With DFT (r2SCAN), we obtain for SrAg2Zn2 in I4/mmm a shear modulus of elasticity of 13.6 GPa, a Young's modulus E of 37.8 GPa, a Poisson's ratio of 0.39, a mass density of 6.67 g/cc, a bulk modulus of 57.9 GPa and an A_U of 2.5.

Calculations on La5SnSb4 in I4/m with r²SCAN+rVV10 yield a shear modulus of elasticity of 26.3 GPa, a Young's modulus E of 68.2 GPa, a Poisson's ratio of 0.29, a mass density of 6.20 g/cc, a bulk modulus of 55.3 GPa and an A_U of 2.5.

Calculations on Ag2InSe2S in Cc with r²SCAN+rVV10 yield a shear modulus of elasticity of 8.2 GPa, a Young's modulus E of 23.6 GPa, a Poisson's ratio of 0.43, a mass density of 5.62 g/cc, a bulk modulus of 57.4 GPa and an A_U of 3.2.

Calculations on Sc2RuInC in P4/mmm with DFT (r2SCAN) yield a shear modulus of elasticity of 75.4 GPa, a Young's modulus E of 191 GPa, a Poisson's ratio of 0.27, a mass density of 6.35 g/cc, a bulk modulus of 131 GPa and an A_U of 0.72.

When TlSbS2 (P-1) is measured, the density is 5.79 g/cm³ (weissbergite). Calculations on weissbergite (TlSbS2) in P-1 with r²SCAN+rVV10 yield a shear modulus of elasticity of 11.2 GPa, a Young's modulus E of 29.4 GPa, a Poisson's ratio of 0.31, a mass density of 6.06 g/cc, a bulk modulus of 25.7 GPa and an A_U of 2.0.

With DFT (r2SCAN), we obtain for Mg4B6O12Se in I-43m a shear modulus of elasticity of 77.0 GPa, a Young's modulus E of 201 GPa, a Poisson's ratio of 0.31, a mass density of 3.12 g/cc, a bulk modulus of 174 GPa and an A_U of 0.08.

Calculations on MgAg6Ga in P4/mmm with DFT (r2SCAN) yield a shear modulus of elasticity of 26.4 GPa, a Young's modulus E of 72.4 GPa, a Poisson's ratio of 0.37, a mass density of 8.96 g/cc, a bulk modulus of 93.9 GPa and an A_U of 2.9.

With DFT (r2SCAN), we obtain for Zr2In in P6_3/mmc a shear modulus of elasticity of 50.4 GPa, a Young's modulus E of 130 GPa, a Poisson's ratio of 0.29, a mass density of 7.35 g/cc, a bulk modulus of 104 GPa and an A_U of 0.32.